Calculations on the recoil ejection of Zn from the surface of (10-10) surface of wurtzite ZnO, originally clean, then F-substituted (O replaced by 2 F, 0.7 per nm²) (kick along the outward normal to Zn, 2 Zn-O and 2 Zn-F bonds to the surface, 1.36 Å below the highest atom, 1.34 nm² cell at 0 K) with r2SCAN yield a mean length of its Zn-O bonds to the surface before the kick of 1.94 Å, a mean length of its Zn-F bonds to the surface before the kick of 2.00 Å, a pre-kick Bader charge of the kicked Zn of 1.36 e, a mean Bader charge on the bonded F neighbors before the kick of -0.76 e and a mean Bader charge on the bonded O neighbors before the kick of -1.26 e.